KIF2 (space group #194) by HSE06 -> calculated E_g (direct) 3.057 eV